DFT results

With DFT-r2SCAN, we obtain for the (130) surface of SrCuScTe2S (Cmcm) (ending in Cu over SrS, from the bulk band edges) an ionization potential (IP) of 4.3 eV. Calculations on the La4PtAu3 (001) surface (Pmm2, no. 25) (top layer La, then Au) with DFT-r2SCAN yield a work function Φ of 2.7 eV. Calculations on an oxygen-for-nitrogen substitution in 3R β-CuSCN (R3m, no. 160) with r²SCAN with HSE06 band edges yield a number of unpaired spins in charge state +1 of 0.00, a number of unpaired spins in charge state 0 of 1 and a number of unpaired spins in charge state -1 of 0.00. With DFT-r2SCAN, we obtain for the 8H-ZnS (10-10) surface (P63mc, no. 186) (top layer half a layer of Zn2S2, then Zn3S3) a surface energy σ of 0.9 J m-2.